## wurtzite GaN (P63mc), B on Ga's site next to In on Ga's site, charge 0, C1 symmetry, atom: the defect's B, with 4 N as neighbours
r2SCAN meta-GGA results
remark: the defect has a further local mode, which wasn't calculated
largest principal self-force constant with all other atoms frozen: 18.2 eV/Å²
second-largest eigenvalue of the single-atom Hessian (all other atoms frozen): 15.6 eV/Å²
minimum principal value of the onsite force-constant tensor Φii (all other atoms clamped): 14.3 eV/Å²

## Al2O3 on Ga-terminated GaAs(001), As atom (bonded to 3 Ga at 2.37 to 2.46 Å and 1 Mg at 2.50 Å; bonded to the added Mg; 2.2 Å into the GaAs from the interface) at a Ga dangling bond (backed by two As and one O) with Mg in place of the Ga (charge 0; at the interface) in a stack
PBEsol ΔSCF on HSE06 geometries results
remark: atoms' shifts narrowly missed their lab check; one small model of the interface; includes a wider rearrangement of the stack; atoms move off their sites; the defect has rebonded away from its first site
As 3d chemical shift relative to the same atom in the absence of the defect: -0.26 eV
initial-state contribution to the As 3d core-level shift relative to the same atom without the defect: -0.37 eV
contribution of final-state screening to the arsenic 3d XPS shift compared with the same atom without the defect: 0.11 eV